{"compound": "bare Pt(111)", "system": "reaction RuCp2 → C10H9Ru* + H* (dissociative adsorption), 1.07 nm² cell", "method": "r2SCAN+rVV10", "remark": "its electronic state is in doubt; the saddle covers only a later part of the step", "Bader charge of the reacting Pt atom at the transition state [e]": 0.05, "Bader charge of the reacting C atom at the transition state [e]": -0.14, "Bader charge of the reacting H atom at the transition state [e]": 0.04}